First-principles data

Formula  Symmetry  Case  Functional  Remark  Result
CsAl3Sb2Te2  P42/mmc, no. 131  (001) slab  band alignment in G0W0 (on r2SCAN's bands)  -  ionisation energy by G0W0 2.53 eV; electron affinity by G0W0 at the most stable face 0.32 eV
Cs2Mg2PtTiSb2O12  P2, no. 3  -  DFT (r2SCAN)  -  density 5.33 g/cm³; energy above competing phases 24 meV/atom; cohesive energy 4.77 eV/atom
Be2SiC2  P42/nmc, no. 137  (101) slab  DFT (r2SCAN)  -  surface energy 1.9 J/m2
NaNdS2  R-3m, no. 166  -  DD-RSH-CAM  4f levels left out  calculated band gap 3.6 eV
MgZr12Al3  Im-3m  -  DFT (r2SCAN)  -  volume 21 Å³/atom
Sr2Si5N8  Pmn21  -  PBEsol ΔSCF  -  Stokes shift of Ce³⁺ 0.35 eV
Y4C7  P21/c, no. 14  -  DFT (r2SCAN)  -  density 4.58 g/cm³; energy above competing phases -36 meV/atom; cohesive energy 6.79 eV/atom; states at Fermi level 0.00 per eV per atom
CaPbS2  P4/mmm, no. 123  neutral S vacancy defect  r2SCAN+rVV10  -  change of the net moment by a vacancy 0.00 μB
orthorhombic palladium disulfide  -  -  rev-vdW-DF2  -  net magnetic moment 0.0 μB/atom
In12Ga4BiP15  P-4m2  -  DFT (r2SCAN)  -  shear modulus 37 GPa; Young's modulus 94 GPa
LuSb3O9  P21/m, no. 11  -  DFT (r2SCAN)  -  net magnetic moment 0.0 μB/atom
Cs2Hg3C22  C2/m, no. 12  -  DFT (r2SCAN)  -  formation energy 0.0 eV/atom
GaAl2N3  Cmc21, no. 36  C on the N site  the study of a defect (r2SCAN+rVV10, along one configuration coordinate)  -  room-temperature width of the acceptor's emission band 0.56 eV; defect's Huang-Rhys factor 9.1
CaAg8Cd2MnGe4Te8Se8  C2, no. 5  -  r2SCAN+rVV10  the magnetic order is undecided  net magnetic moment 0.2 μB/atom
LiLa4Ni  F-43m  -  DFT (r2SCAN)  -  density 5.70 g/cm³; cohesive energy 3.76 eV/atom; states at Fermi level 1.316 per eV per atom
coesite (silicon dioxide)  -  N on the O site  r2SCAN, against HSE06's band edges  -  defect's donor level, below the conduction-band bottom 6.35 eV; defect's deepest level, from the nearer band edge 3.57 eV; defect's acceptor level, above the valence-band top 3.57 eV; defect's classical barrier to capture 1.76 eV; peak energy of the acceptor's emission 2.92 eV
CsRuIrGeAs  Imm2, no. 44  -  DFT (r2SCAN)  -  density 7.66 g/cm³; energy above competing phases 62 meV/atom; cohesive energy 4.56 eV/atom; states at Fermi level 0.58 per eV per atom
zinc hydride (ZnH2)  I-42d, no. 122  -  DFT (r2SCAN)  -  calculated band gap 3.9 eV
Cs2CoAl4Si2  I4/mmm, no. 139  -  r2SCAN+rVV10  -  bulk modulus 32 GPa
Li8Hf3TiN8  P-1  -  DFT (r2SCAN)  -  formation energy -1.3 eV/atom
ordered Ni2Ge0.5Si0.5  Pmn21, no. 31  (011) slab, nonmagnetic calculation  DFT (r2SCAN)  -  surface energy 1.8 J/m2
Cs4Bi2O5  P-1, no. 2  (001) slab  r2SCAN+rVV10  -  surface energy 0.2 J/m2
YCoSi  P4/nmm  -  DFT (r2SCAN)  -  net magnetic moment 0.0 μB/atom
Tb2GaAlO6  P21/c  -  hybrid DFT (HSE06)  4f levels left out  calculated least direct gap 6.87 eV
PdHf2Te4  P3m1, no. 156  -  r2SCAN+rVV10  -  net magnetic moment 0.0 μB/atom
AgMgGe22O46  P2/m, no. 10  -  r2SCANh  -  density 6.11 g/cm³; energy above competing phases 65 meV/atom
beta-zirconium monosilicide  -  -  DFT (r2SCAN)  -  shear modulus 98 GPa; Young's modulus 242 GPa
Sr3In4Se5  P-3m1, no. 164  -  r2SCAN+rVV10  -  net magnetic moment 0.0 μB/atom
GaAlSi2C2N2  Pm, no. 6  -  DFT (r2SCAN)  -  density 4.03 g/cm³; energy above competing phases 119 meV/atom; cohesive energy 5.73 eV/atom
Ag3BiSe4  C2/m, no. 12  -  r2SCAN+rVV10  -  volume 23 Å³/atom
La3MgGa3Ge2O14  P321, no. 150  -  DFT (r2SCAN)  -  formation energy -2.7 eV/atom
CuMn15Se15I  Cm, no. 8  -  hybrid DFT (HSE06)  -  formation energy -1.0 eV/atom